HSE06 hybrid DFT predicts that a C vacancy with added 2 H near the interface of SiO2 on the polar faces of 4H-SiC (3.8 Å into the 4H-SiC from its (0001) silicon-face interface with SiO2 (interface 1)) (remark: one site in one model; this method missed its lab check) has an E_t − E_v (+2/+1), 4H-SiC of 1.39 eV, an E_t − E_v (+1/0), 4H-SiC of 1.53 eV and an E_t − E_v (0/-2), 4H-SiC of 2.92 eV.